formula & symmetry & system & method & remark & density of states within about 0.4 eV of the Fermi level [states/eV per atom] \\
\hline
Co$_{12}$MoNbTa$_2$ & Imm2, No. 44 & - & r2SCAN meta-GGA & doubtful: the average over energy may be far from the value at the Fermi level itself, and can even change the other way & 0.903 \\
Zr$_8$SiCN$_6$ & C2/m, No. 12 & - & r2SCAN meta-GGA & - & 0.295 \\
W$_2$NbTaS$_8$ & - & two-dimensional structure & r2SCAN meta-GGA & - & 0.374 \\
TiZr$_3$N$_2$ & Amm2, No. 38 & substitutional scandium on the zirconium site (site 2 of 2), 1 in 12 & DFT (PBE) & - & 0.557 \\
CaZn3Cu2 & Cmmm & - & DFT (PBE) & - & 0.399 \\
WNbS$_4$ & P$\bar{6}$m2, No. 187 & - & r2SCAN meta-GGA & doubtful: the average over energy may be far from the value at the Fermi level itself, and can even change the other way & 0.349 \\
Ta2WMo & C2/m & Bi substituting for W, 12.5% Bi & DFT (PBEsol) & - & 0.716 \\
MoWTe$_4$ & - & substitutional chlorine on the tellurium site (site 2 of 4) in a sheet, 1 in 24 & DFT (PBE) & - & 0.274 \\